Simulation summary

When the reaction O-W(NtBu)2(NMe2)* + H2 → O-WH(NtBu)2* + HNMe2 (co-reactant's ligand exchange; following O-H* + W(NtBu)2(NMe2)2 → O-W(NtBu)2(NMe2)* + HNMe2; the grafted W is bonded to one O of the surface) on (101)-oriented alpha-cristobalite SiO₂ with a silanol number of 4.9 OH/nm2 (all single silanols) (1.63 nm² supercell) is calculated with r²SCAN+rVV10 (remark: not checked against measurements), the binding energy of the reactant to the surface (negative if bound) is -0.08 eV, the E(separated products) − E(separated reactants) is 0.92 eV, the energy of the separated products relative to the separated reactants for the best site identified is 0.83 eV, the reaction energy ΔE_r before product desorption, referenced to the separated reactants is -0.34 eV and the desorption energy of the gas-phase product is 1.26 eV.

We ran rev-vdW-DF2//r²SCAN+rVV10 on the etch step (*N)2(*NH)Si(NH2) + HBr(g) → (*N)2(*NH)SiBr + NH3(g) (HBr replacing NH2) on Si₃N₄(0001) (β phase) covered by NH₂ at 6.0 per nm² and NH at 6.0 per nm² (1.50 nm² surface cell) (remark: not checked against measurements; a proton is already shared or passed in the adsorbed state) and found that its adsorption energy E_ads prior to reaction, with negative values for exothermic adsorption is -1.07 eV.

We ran HSE06-D3(BJ)//r²SCAN+rVV10 with a CCSD(T) cluster correction on the etch step (*Si)SiF3 + Br(g) → *Si• + SiBrF3(g) (Br• breaking the last Si-Si back bond; once the site has reacted with 2 F2) on Si(100)-(2×1) passivated with one F per dimer atom (two per dimer) (1.18 nm² surface cell) (remark: not checked against measurements; without the halogen atom's spin-orbit coupling) and found that its adsorption energy E_ads prior to reaction, with negative values for exothermic adsorption is -0.16 eV and its E_rxn, isolated reactants to isolated products is -1.70 eV.

When the reaction SiH3CH3(g) → SiH3* + CH3* (dissociative adsorption; the two halves go to neighbouring atoms of two dimers in one row) at whichever two nearby dimer atoms give the lowest path (bare Ge and bare Ge) on clean Ge(001)-2×1 (2.56 nm² cell) is calculated with rev-vdW-DF2//r²SCAN+rVV10 (remark: not checked against measurements), the E_ads of the unreacted molecule (negative = bound) is -0.42 eV, the ΔE_rxn from the separated reactants to the product is -0.89 eV and the energy of reaction from isolated reactants to product, at the best site identified is -1.09 eV.